r²SCAN predicts that an In atom (bonded to 6 O; 2.61 Å from the defect) at interstitial H (charge +1; as a hydroxyl; nearest metals Zn at 2.2 Å, Ga at 2.4 Å, Zn at 2.4 Å, In at 2.6 Å and In at 2.8 Å) in amorphous In-Ga-Zn oxide (In:Ga:Zn = 2:1:1) (remark: such values missed their lab check, which had only other elements; a learned potential made the glass) has a C_Q(¹¹⁵In) of 96 MHz and an electric-field-gradient (EFG) asymmetry η of 0.61.

scalar-relativistic r2SCAN predicts that the Y + Pb system (two neutral atoms in free space) (lowest electronic state found, positive when Pb carries the partial positive charge) has an electric dipole moment μ(r = 1.4 Å) of -6.92 D, an electric dipole moment μ(r = 1.5 Å) of -2.98 D, an electric dipole moment μ(r = 1.6 Å) of -2.90 D, an electric dipole moment μ(r = 1.8 Å) of -2.51 D, an electric dipole moment μ(r = 2 Å) of -2.53 D and an electric dipole moment μ(r = 2.2 Å) of -3.53 D.

harmonic transition-state theory on optB88-vdW//rev-vdW-DF2 gives the reaction Ru(C2H5)Cp(CO)2* + O* → Ru(cyclo[CCHCHCHCH])(C2H5)(CO)2* + OH* on Ru(0001) (remark: the same calculation in rev-vdW-DF2 missed its lab check on barriers) a log10 of the forward reaction rate per site in s⁻¹ at unit coverages and 200 °C of 1.5, a log10 of the forward reaction rate per site in s⁻¹ at unit coverages and 300 °C of 3.5 and a log10 of the forward reaction rate per site in s⁻¹ at unit coverages and 400 °C of 4.9.

transition-state theory on ωB97M-V//PBE0-D3(BJ) predicts that the gas-phase reaction PdCp(allyl) + H2O → Pd(allyl)(OH) + CpH (remark: not checked against measurements; the saddle lies below the separated products; the barrier from the reactants' complex may be much higher) has a log10 of the pseudo-first-order rate constant in s⁻¹ at 100 Pa of co-reactant and 200 °C of -6.5, a log10 of the pseudo-first-order rate constant in s⁻¹ at 100 Pa of co-reactant and 300 °C of -4.5 and a log10 of the pseudo-first-order rate constant in s⁻¹ at 100 Pa of co-reactant and 400 °C of -3.5.

r2SCAN+rVV10 gives Sc-substituted GaN in the layered hexagonal phase, kept flat, with Sc at 29.2% cation-site occupancy (σ = 0, single SQS configuration, Ga₃₄Sc₁₄N₄₈) (remark: the same calculation in HSE06 missed its lab check) a calculated energy band gap (counting any defect levels) of 2.09 eV.

HSE06 on r2SCAN geometries gives an O atom (bonded to 1 In, 1 Ga and 2 Zn; 2.89 Å from the defect) at interstitial H (charge -1; as a hydroxyl; nearest metals Ga at 2.5 Å, Zn at 2.5 Å, Ga at 2.9 Å, Zn at 2.9 Å and Zn at 3.2 Å) in low-density amorphous InGaZnO₄ (4.75 g/cm³) (remark: such values missed their lab check; a learned potential made the glass; metals trap two of the electrons, and in HSE06 such forms are almost never as stable as charge +1; includes a lasting rearrangement of the glass) a ¹⁷O C_Q of -2.70 MHz.

r2SCAN+rVV10 predicts that the reaction [C4H10O3P]* + Mo(PhEt)2 → [C4H10O3P]Mo(PhEt)* + PhEt (Mo(PhEt)2 = bis(ethylbenzene)molybdenum) at a full inhibitor layer of butylphosphonic acid (bound by BuPO3H2 + OH* → PC4H10O3* + H2O; 5.4 per nm²) on amorphous Al₂O₃ with 7.2×10¹⁴ OH/cm² (slab cell with a surface area of 1.11 nm²) (remark: not checked against measurements; from a constrained structure, not a true saddle; one patch of a glass that a learned potential made; the constraint may raise the top; the reference layer relaxed to a lower form; the slab has a lower form) has a transition-state energy relative to the separated reactants of 3.16 eV.

HSE predicts that P on the O site (PO) in B1 MgO (μ_tot(q = 0) = 1 μB, μ_tot(q = -1) = 0 μB) (remark: such energies were too low in their lab check) has a classical (Franck-Condon) emission energy for radiative electron capture at charge 0 of 2.31 eV, an optical ionization energy (vertical) for electron detrapping from charge -1 of 4.46 eV, a vertical emission energy for radiative hole capture at charge state -1 of 2.08 eV and an E_opt (vertical), hole photoionization to the valence band from charge 0 of 4.23 eV.

r2SCAN+rVV10 gives a (101̄0)-cut slab of B4 (wurtzite, P63mc) AlN with 6 cationic layers and vacuum on both sides (2×1 supercell, 2 HF adsorbed on each surface per 31 Å² cell) (remark: not checked against measurements) an average bond length in cation layer 1 from the surface (averaged over both surfaces) of 1.845 angstrom, an average bond length in cation layer 2 from the surface (averaged over both surfaces) of 1.888 angstrom and an average bond length in cation layer 3 from the surface (averaged over both surfaces) of 1.888 angstrom.

r2SCAN (VASP) predicts that Pb on Si's site at the coherent twin boundary on (111) in Si (Fd-3m) (charge 0) has a net atomic charge of Pb from Bader analysis, site nearest the fault plane of -0.2 e, a closest lead–silicon contact at the position nearest the plane of the fault of 2.578 angstrom, an off-center displacement of Pb at the site closest to the fault plane of 0.01 angstrom, a Q_Bader(Pb), far from the fault of -0.2 e, a shortest Pb–Si bond length far from the fault of 2.575 angstrom and a Pb off-site displacement (far from the fault plane) of 0.00 angstrom.

LC-ωPBE predicts that a Ga DB (As_2O back-bonded) near Al₂O₃/In₀.₅Ga₀.₅As(001) with cation termination (0.5 Å into the In0.5Ga0.5As from interface 2, the lower cation-terminated (001) face of In0.5Ga0.5As against Al2O3, total charge 0, reaction: Ga• + H2O → Ga-OH + H) (remark: one path at one site in one model; the released atom ends up bonded, not free; not checked against measurements) has an apparent reaction barrier measured from the isolated neutral dangling bond and gaseous H₂O of 0.54 eV.

r²SCAN gives the asymmetric (1̄ 3 1̄)/(2̄ 0 1) interface between two C54 TiSi₂ grains misoriented by 67° (with a the shortest axis and c the longest) a largest Voronoi-vertex distance to the nearest nucleus of 1.96 angstrom.

PBE0-D3(BJ)//ωB97X-D3(BJ) gives the gas-phase dissociative ionization e⁻ + InMe3(CO) → InMe3⁺ + CO + 2 e⁻ (remark: not checked against measurements) a 0 K thermochemical threshold energy of 8.08 eV.

GGA-PBEsol predicts that randomly placed Al atoms on Ru sites in Ru₂Al₃ intermetallic (I4/mmm, tetragonal) (8% of Ru sites, equivalent to 3.0 per 100 total lattice sites) has a shortest Ru–Ru distance of 2.98 angstrom, a minimum Ru–Al nearest-neighbor distance of 2.46 angstrom and a shortest Al–Al distance of 2.59 angstrom.

HSE06 on r2SCAN geometries gives an H atom (neighbours Zn at 1.80 Å (which has 3 O); nearest O at 2.08 and 2.75 Å) with the most spin in its sphere at an O vacancy holding two H (charge +1; as two H on metals; the missing O was bonded to 1 In, 1 Ga and 2 Zn; nearest metals Ga at 1.7 Å, Zn at 1.9 Å, Zn at 2.3 Å, In at 2.8 Å and Zn at 3.5 Å) in amorphous phase of In-Ga-Zn-O with 1:3:2 cation stoichiometry (remark: a learned potential made the glass; this form is never the stable one in HSE06) a ¹H a_iso of 1113 MHz, a ¹H hyperfine coupling tensor principal component (smallest in magnitude) of 1108 MHz, a principal value of A(¹H) with the second-largest magnitude of 1114 MHz and a largest-magnitude principal value of the ¹H hyperfine tensor of 1119 MHz.

transition-state theory on r2SCAN+rVV10 gives trimethoxy(propyl)silane adsorbed on amorphous SiO₂ with 4.1×10¹⁴ OH/cm² (slab cell with a surface area of 1.45 nm²) (remark: not checked against measurements; one patch of a glass that a learned potential made; the slab has a lower form) an Arrhenius activation energy of molecular desorption at 250 °C of 1.31 eV, a base-10 logarithm of the Arrhenius A factor for non-dissociative desorption in s⁻¹ at 250 °C of 20.5, a log10 k_des (k_des in s⁻¹) for desorption of the intact molecule at 150 °C of 4.8, a log10 k_des (k_des in s⁻¹) for desorption of the intact molecule at 250 °C of 7.8, a log10 k_des (k_des in s⁻¹) for desorption of the intact molecule at 350 °C of 9.9 and a log10 k_des (k_des in s⁻¹) for desorption of the intact molecule at 450 °C of 11.3.